DFT results

r²SCAN predicts that Ni1 S1 Se1 (P213) has a mean phonon frequency (Ni) of 164 cm-1, a mean phonon frequency (Se) of 171 cm-1 and a mean phonon frequency (S) of 270 cm-1.
r2SCAN+rVV10 gives MgHgSe2 (R3m) a mean phonon frequency (Mg) of 243 cm-1, a mean phonon frequency (Hg) of 59 cm-1 and a mean phonon frequency (Se) of 141 cm-1.
r²SCAN gives Ca1 O6 Sr2 W1 (P21/c) a mean phonon frequency (Sr) of 129 cm-1, a mean phonon frequency (Ca) of 261 cm-1, a mean phonon frequency (W) of 189 cm-1 and a mean phonon frequency (O) of 408 cm-1.
r²SCAN gives BaMg2Al2N4 (Cm) a mean phonon frequency (Ba) of 111 cm-1, a mean phonon frequency (Mg) of 342 cm-1, a mean phonon frequency (Al) of 400 cm-1 and a mean phonon frequency (N) of 505 cm-1.
r2SCAN+rVV10 predicts that SrSn2Cl6·5H2O (C2/c) has a mean phonon frequency (Sr) of 125 cm-1, a mean phonon frequency (Sn) of 87 cm-1, a mean phonon frequency (O) of 373 cm-1, a mean phonon frequency (H) of 1638 cm-1 and a mean phonon frequency (Cl) of 138 cm-1.
r²SCAN predicts that F1 O3 Ra2 Sc1 (I4mm) has a mean phonon frequency (Ra) of 82 cm-1, a mean phonon frequency (Sc) of 294 cm-1, a mean phonon frequency (O) of 339 cm-1 and a mean phonon frequency (F) of 191 cm-1.
r²SCAN gives TaRuAs (F-43m) a mean phonon frequency (Ta) of 149 cm-1, a mean phonon frequency (Ru) of 210 cm-1 and a mean phonon frequency (As) of 193 cm-1.
r²SCAN gives Cl1 Nd3 O8 Si2 (Pnma) a mean phonon frequency (Nd) of 146 cm-1, a mean phonon frequency (Si) of 588 cm-1, a mean phonon frequency (O) of 468 cm-1 and a mean phonon frequency (Cl) of 173 cm-1.
r²SCAN gives La1 O1 Se2 Te1 (P4/nmm) a mean phonon frequency (La) of 130 cm-1, a mean phonon frequency (O) of 351 cm-1, a mean phonon frequency (Te) of 106 cm-1 and a mean phonon frequency (Se) of 116 cm-1.
r2SCAN+U predicts that delafossite AgCrO2 (R-3m) has a mean phonon frequency (Ag) of 125 cm-1, a mean phonon frequency (Cr) of 325 cm-1 and a mean phonon frequency (O) of 487 cm-1.
r²SCAN gives Cu2 Mg1 Se4 Si1 (Pmn21) a mean phonon frequency (Cu) of 116 cm-1, a mean phonon frequency (Mg) of 235 cm-1, a mean phonon frequency (Si) of 354 cm-1 and a mean phonon frequency (Se) of 156 cm-1.
r²SCAN gives Na2O2 (P-62m) a mean phonon frequency (Na) of 221 cm-1 and a mean phonon frequency (O) of 360 cm-1.
r²SCAN gives ordered Rb0.5Li0.5F (C2/c) a mean phonon frequency (Rb) of 83 cm-1, a mean phonon frequency (Li) of 483 cm-1 and a mean phonon frequency (F) of 221 cm-1.
r²SCAN gives Cu2 Ga1 O7 Sr2 Tb1 (Ima2) a mean phonon frequency (Sr) of 135 cm-1, a mean phonon frequency (Tb) of 128 cm-1, a mean phonon frequency (Cu) of 225 cm-1, a mean phonon frequency (Ga) of 246 cm-1 and a mean phonon frequency (O) of 391 cm-1.
r2SCAN+rVV10 gives In2 Se2 Te2 Zn1 (C2) a mean phonon frequency (Zn) of 136 cm-1, a mean phonon frequency (In) of 121 cm-1, a mean phonon frequency (Te) of 108 cm-1 and a mean phonon frequency (Se) of 140 cm-1.
r²SCAN gives Ca2 O4 Pd1 (Pbam) a mean phonon frequency (Ca) of 242 cm-1, a mean phonon frequency (Pd) of 250 cm-1 and a mean phonon frequency (O) of 425 cm-1.
r2SCAN+rVV10 gives C1 Cu1 N2 (Cmcm) a mean phonon frequency (Cu) of 180 cm-1, a mean phonon frequency (C) of 838 cm-1 and a mean phonon frequency (N) of 582 cm-1.
r2SCAN+U+rVV10 gives H10 Mn1 N4 O8 S2 (P-1) a mean phonon frequency (Mn) of 180 cm-1, a mean phonon frequency (N) of 693 cm-1, a mean phonon frequency (H) of 1802 cm-1, a mean phonon frequency (S) of 674 cm-1 and a mean phonon frequency (O) of 492 cm-1.
r²SCAN gives Ba3 O9 Sb2 Zn1 (P-3m1) a mean phonon frequency (Ba) of 115 cm-1, a mean phonon frequency (Zn) of 157 cm-1, a mean phonon frequency (Sb) of 235 cm-1 and a mean phonon frequency (O) of 378 cm-1.
r²SCAN predicts that half-Heusler MgCuBi (F-43m) has a mean phonon frequency (Mg) of 186 cm-1, a mean phonon frequency (Cu) of 133 cm-1 and a mean phonon frequency (Bi) of 85 cm-1.
r2SCAN+U gives NaMnF3 (Pnma) a mean phonon frequency (Na) of 177 cm-1, a mean phonon frequency (Mn) of 209 cm-1 and a mean phonon frequency (F) of 247 cm-1.
r2SCAN+U predicts that Fe1 Ga1 Mn1 O4 (Imma) has a mean phonon frequency (Mn) of 212 cm-1, a mean phonon frequency (Fe) of 246 cm-1, a mean phonon frequency (Ga) of 226 cm-1 and a mean phonon frequency (O) of 443 cm-1.
r²SCAN predicts that Mg1 O10 P2 Ti2 (P21/c) has a mean phonon frequency (Mg) of 325 cm-1, a mean phonon frequency (Ti) of 344 cm-1, a mean phonon frequency (P) of 651 cm-1 and a mean phonon frequency (O) of 505 cm-1.
r2SCAN+rVV10 gives alpha-TiNI a mean phonon frequency (Ti) of 262 cm-1, a mean phonon frequency (N) of 504 cm-1 and a mean phonon frequency (I) of 93 cm-1.
r2SCAN+rVV10 gives P1 S2 Sc1 Se2 (P-1) a mean phonon frequency (Sc) of 200 cm-1, a mean phonon frequency (P) of 391 cm-1, a mean phonon frequency (Se) of 143 cm-1 and a mean phonon frequency (S) of 248 cm-1.
r2SCAN+rVV10 predicts that Ca3PCl3 (Pm-3m) has a mean phonon frequency (Ca) of 180 cm-1, a mean phonon frequency (P) of 253 cm-1 and a mean phonon frequency (Cl) of 141 cm-1.
r²SCAN gives RbBiF6 (R-3) a mean phonon frequency (Rb) of 71 cm-1, a mean phonon frequency (Bi) of 149 cm-1 and a mean phonon frequency (F) of 275 cm-1.
r²SCAN predicts that MgZrN2 (I41/amd) has a mean phonon frequency (Mg) of 289 cm-1, a mean phonon frequency (Zr) of 211 cm-1 and a mean phonon frequency (N) of 482 cm-1.
r²SCAN predicts that BaMnP2S8 (P-3) has a mean phonon frequency of 241 cm-1, a Debye temperature of the mean phonon frequency of 462 K, a widest phonon gap of 75 cm-1, a zero point energy of 44.8 meV/atom and an isochoric specific heat at 298 K of 0.510 J/(g K).
r²SCAN predicts that TiNiSi-type LaPtSn has a mean phonon frequency (La) of 97 cm-1, a mean phonon frequency (Pt) of 77 cm-1 and a mean phonon frequency (Sn) of 126 cm-1.
r²SCAN predicts that La1 O6 Rh2 (P-31m) has a mean phonon frequency (La) of 99 cm-1, a mean phonon frequency (Rh) of 253 cm-1 and a mean phonon frequency (O) of 415 cm-1.
r2SCAN+rVV10 predicts that rhombohedral WS2 has a mean phonon frequency (W) of 176 cm-1 and a mean phonon frequency (S) of 339 cm-1.